Calculated properties

Crystal  Space group  Theory  Result
cubic RhPSe  P213  r²SCAN+rVV10  elastic shear modulus 106 GPa; Young's modulus E 263 GPa
monoclinic Hf3ZrO  C2/m  r²SCAN  elastic shear modulus 77 GPa; Young's modulus E 195 GPa
orthorhombic magnesium selenite  Pnma  r²SCAN  elastic shear modulus 62 GPa; Young's modulus E 152 GPa
Cu3VTe2Se2  Cmm2  r²SCAN+rVV10  elastic shear modulus 24 GPa; Young's modulus E 59 GPa
hexagonal Y2ReAl3  P63/mmc  r²SCAN  elastic shear modulus 68 GPa; Young's modulus E 168 GPa
PbSi3  P-4m2  r²SCAN+rVV10  elastic shear modulus 43 GPa; Young's modulus E 108 GPa
tetragonal GdAgTe2  P-421m  r²SCAN+rVV10  elastic shear modulus 22 GPa; Young's modulus E 57 GPa
rhombohedral CeTh3O8  R-3m  r²SCAN  elastic shear modulus 89 GPa; Young's modulus E 233 GPa
Tm3Ir  Pnma  r²SCAN  elastic shear modulus 27 GPa; Young's modulus E 72 GPa
trigonal Ba8Nb7O24  P3m1  r²SCAN  elastic shear modulus 58 GPa
Li4MgAu  P6/mmm  r²SCAN  elastic shear modulus 10 GPa; Young's modulus E 28 GPa
orthorhombic YPdGa2  Cmcm  r²SCAN  elastic shear modulus 56 GPa; Young's modulus E 143 GPa
orthorhombic La3Cu2Sn7  Cmmm  r²SCAN  elastic shear modulus 29 GPa; Young's modulus E 76 GPa
cubic Gd4Si3  I-43d  r²SCAN  elastic shear modulus 44 GPa; Young's modulus E 109 GPa
cubic manganese mononitride  F-43m  r²SCAN  elastic shear modulus 38 GPa; Young's modulus E 106 GPa
orthorhombic Ti3GeO8  C222  r²SCAN+rVV10  elastic shear modulus 69 GPa; Young's modulus E 185 GPa